Formula, Space group, Method, Result, measured
barium tungsten nitride Ba5WN5, C2/m, r2SCAN+rVV10, pressure coefficient of the band gap dE_g/dP 13.6 meV/GPa; calculated hydrostatic deformation potential of the gap (dE_g/dlnV) -0.44 eV; calculated volume deformation potential of the minimum direct band gap -0.62 eV; bulk modulus B 32.5 GPa, -
indium gallium arsenide InGaAs2, I-42d, r2SCAN+rVV10, pressure coefficient of the band gap dE_g/dP 99.6 meV/GPa; calculated hydrostatic deformation potential of the gap (dE_g/dlnV) -6.67 eV; calculated volume deformation potential of the minimum direct band gap -6.67 eV; bulk modulus B 67.0 GPa, "Ga0.5In0.5As (alloy, F-43m): pressure slope of the gap = 109.5 meV/GPa"
CeCrP2O8, P-3, r2SCAN+U, pressure coefficient of the band gap dE_g/dP -0.3 meV/GPa; calculated hydrostatic deformation potential of the gap (dE_g/dlnV) 0.02 eV; calculated volume deformation potential of the minimum direct band gap -0.17 eV; logarithmic volume derivative of the magnetic moment 0.00; bulk modulus B 63.3 GPa, -
V2P2O7, C2/m, r2SCAN+U, pressure coefficient of the band gap dE_g/dP 1.4 meV/GPa; calculated hydrostatic deformation potential of the gap (dE_g/dlnV) -0.19 eV; calculated volume deformation potential of the minimum direct band gap -0.22 eV; logarithmic volume derivative of the magnetic moment 0.09; bulk modulus B 133 GPa, -